Simulation summary

With MACE-MPA-0 (machine-learned potential), we obtain for ordered Hf₀.₅Zr₁.₅NbVN₄ (P1, #1) an excess enthalpy over a mechanical mixture of Cm Hf₂NbVN₄ and Cm Zr₂NbVN₄ of 0.054 meV per atom. With DFT-r2SCAN, we obtain for Sb_Nb (site 1 of 2) in Nb₃CN₂ (R32, #155) (site fraction 1/24) an energy of substitution of 6.5 eV. Calculations on neutral V_Te (site 1 of 3) in Sr₂GeTe₄ (Ama2, #40) (28-atom simulation cell) with DFT-HSE06 yield a theoretical largest energy gap near the Fermi level of 1.148 eV and a theoretical energy gap between occupied and unoccupied states of 1.148 eV. With DFT-r2SCAN, we obtain for Fe_Ru (site 3 of 3) in MgY₆Ru₅ (C2/m, #12) (site fraction 1/10) a cell length a of 8.478 Å, a lattice parameter b of 14.59 Å, a c-axis lattice parameter of 4.885 Å, a mean dopant-site bond length (CN = 8) of 2.997 Å and a relative change in mean atomic volume of 0.843 %. Calculations on the Mg₂ZnN₂(110) surface (I4/mmm, #139) (6.6 Å thin film) with HSE03 (remark: doubtful: it includes the strain energy of another functional's geometry) yield a surface energy γ of 0.6 J/m2. Calculations on the Hf₃Mo₂Pd(010) surface (Cmmm, #65) (6.9 Å thin film) with MACE-MPA-0 (machine-learned potential) yield a surface energy γ of 2.3 J/m2. With SevenNet-0 (machine-learned potential), we obtain for Pt substituting for Cu in TiCoCu (P4/nmm) (1 in 8) an energy of substitution of -1.1 eV. With HSE12, we obtain for the ordered PbSnSe₀.₅Te₁.₅(101̄0) surface (R3̄m, #166) (5.1 Å thin film) an electron affinity (EA) of 3.9 eV.